Computed values

r²SCAN predicts that BiMgCrO$_{5}$ (bismuth magnesium chromium oxide) (P2$_{1}$/c) (bands: r2scan) has a bandwidth W of the frontier d states of 0.62 eV, a magnitude of the largest tight-binding hopping matrix element of the frontier d bands of 0.113 eV and a spread of the on-site energies of the frontier d orbitals of 0.05 eV.